## LaI2Cl (space group P2_1/m, #11)
r2SCAN+rVV10 results
shear modulus G: 16 GPa
modulus of elasticity in tension: 41 GPa

## Ir2PtGe7 (space group I4/mmm, #139)
r2SCAN results
shear modulus G: 57 GPa
modulus of elasticity in tension: 150 GPa